DFT-PBEsol run on Pt2Nb2Se3STe4, atomically thin sheet (remark: doubtful: a reported test of magnetic order or of stability may not show what is said of it) finished: energy of mixing from NbPtSe2Te2 and NbPtS2Te2 as such sheets = -0.992 meV/atom
PET-MAD-S 1.6 (machine-learned potential) run on PtNbSeSTe2, atomically thin sheet finished: energy of mixing from NbPtSe2Te2 and NbPtS2Te2 as such sheets = 2.645 meV/atom